DFT results

The etch step (*Si)(*SiH)SiF2 → the surface without it + SiF2(g) (SiF2 leaving; once the site has reacted with 1 HF) on H-Si(110) surface with each top Si atom singly terminated (1.25 nm² supercell) was studied in transition-state theory on HSE06-D3(BJ)//r²SCAN+rVV10 (remark: r2SCAN+rVV10 missed its lab check on barriers), where its log10 rate constant for passage through the transition state (s⁻¹, T = 25 °C) equals -23.1, its log10 rate constant for passage through the transition state (s⁻¹, T = 250 °C) equals -7.2 and its log10 rate constant for passage through the transition state (s⁻¹, T = 600 °C) equals 1.2.

The reaction O-Hf(C5H5)(NMe2)2* + O3 → O-Hf(C5H5)(NMe2)(NMeCH2-OOOH)* (oxidant's insertion; following O-H* + HfCp(NMe2)3 → O-Hf(C5H5)(NMe2)2* + HNMe2; the grafted Hf is bonded to one O of the surface) on SiO2(101) surface (α-cristobalite) bearing 4.9 OH/nm² as single silanols (surface cell area 1.63 nm²) was studied in transition-state theory on HSE06-D3(BJ)//r²SCAN+rVV10 (remark: not checked against measurements; a barrierless path may exist; a higher saddle may lie on the way; a lower path may exist; an electron probably moves on adsorption; its electronic state is in doubt; one determinant describes ozone poorly; the surface has already gained unpaired spins), where its log10 of the rate constant in s⁻¹ from the adsorbed state at 100 °C equals 6.1, its log10 of the rate constant in s⁻¹ from the adsorbed state at 200 °C equals 7.3, its log10 of the rate constant in s⁻¹ from the adsorbed state at 300 °C equals 8.1 and its log10 of the rate constant in s⁻¹ from the adsorbed state at 400 °C equals 8.6.

Within transition-state theory on rev-vdW-DF2//r²SCAN+rVV10, the reaction Ge2H6(g) → GeH3* + GeH3* (dissociative adsorption) at two bonded surface atoms (bare Ge and bare Ge) on otherwise hydrogen-covered silicon (110) surface (surface cell area 1.25 nm²) (remark: r2SCAN+rVV10 missed its lab check on barriers) is found to have a log10 of the rate constant in s⁻¹ from the adsorbed state at 800 °C of 9.1 and a log10 of the rate constant in s⁻¹ from the adsorbed state at 1000 °C of 9.6.

Within transition-state theory on ωB97M-V//r²SCAN+rVV10, the ligand transfer F* + Ga(CH3)3 → CH3* + GaF(CH3)2, which hands CH3 to a top Al atom (originally bonded to 3 O and 3 F) on fluorinated α-Al2O3(0001), θ(F) = 15.3 nm⁻² (surface unit cell of 1.37 nm²) (remark: r2SCAN+rVV10 missed its lab check on barriers; the products lie above the transition state) is found to have a log10 of the rate constant (s⁻¹) from the adsorbed state at 150 °C of -6.6, a log10 of the rate constant (s⁻¹) from the adsorbed state at 250 °C of -3.0 and a log10 of the rate constant (s⁻¹) from the adsorbed state at 350 °C of -0.5.

Within transition-state theory on RPBE//r²SCAN+rVV10, the reaction O-Zr(C5H5)(NMe2)2* + O3 → O-Zr(NMe2)2(C5H5O3)* (oxidant's insertion; following O-H* + ZrCp(NMe2)3 → O-Zr(C5H5)(NMe2)2* + HNMe2; the grafted Zr is bonded to two O of the surface) on hydroxylated monoclinic ZrO2(-111) with 4.5×10¹⁴ cm⁻² bridging OH groups (surface cell area 1.33 nm²) (remark: not checked against measurements; a higher saddle may lie on the way; an electron probably moves on adsorption; one determinant describes ozone poorly; the surface has already gained unpaired spins) is found to have a log10 of the rate constant in s⁻¹ from the adsorbed state at 100 °C of 3.6, a log10 of the rate constant in s⁻¹ from the adsorbed state at 200 °C of 5.7, a log10 of the rate constant in s⁻¹ from the adsorbed state at 300 °C of 7.1 and a log10 of the rate constant in s⁻¹ from the adsorbed state at 400 °C of 8.0.

The etch step (*N)3SiF + HF(g) + H2O(g) → (*N)2SiF2 + *NH + H2O(g) (HF breaking the Si-N back bond, with H2O as the proton's relay) on amorphous Si3N4 with 4.3 NH2 and 4.3 NH per nm² (site with one Si atom initially bonded to one F (1.59 Å) and three N (1.73, 1.76, 1.78 Å), 1.16 nm² surface cell) was studied in transition-state theory on rev-vdW-DF2//r²SCAN+rVV10 (remark: r2SCAN+rVV10 missed its lab check on barriers; its edge-sharing tetrahedra may be unusually reactive; one patch of a glass that a learned potential made; one site of one small amorphous model; the surface is metastable, as it has a lower form), where its log10 of the rate constant (s⁻¹) from the adsorbed state at 25 °C equals -7.7, its log10 of the rate constant (s⁻¹) from the adsorbed state at 250 °C equals 1.2 and its log10 of the rate constant (s⁻¹) from the adsorbed state at 600 °C equals 6.0.

Within transition-state theory on HSE06-D3(BJ)//r²SCAN+rVV10 with a CCSD(T) cluster correction, the reaction Br* + H* → HBr(g) (recombinative desorption) at two bonded surface atoms (Ge-Br and Ge-H) on otherwise hydrogen-covered germanium (110) surface (surface cell area 1.36 nm²) (remark: r2SCAN+rVV10 missed its lab check on barriers; the products lie above the transition state) is found to have a log10 of the rate coefficient for crossing the barrier, in s⁻¹, at 300 °C of -5.2, a log10 of the rate coefficient for crossing the barrier, in s⁻¹, at 400 °C of -2.5 and a log10 of the rate coefficient for crossing the barrier, in s⁻¹, at 500 °C of -0.4.